DFT results

[r²SCAN] ZnY₄N₃ in P6₃/mmc: dip position in the reflection spectrum = 610 nm, reflectivity at the bottom of the spectral dip = 21 %
[r2SCAN+rVV10] Bi₁₂Pt₄Ba in Im3̄: dip position in the reflection spectrum = 470 nm, reflectivity at the bottom of the spectral dip = 55 %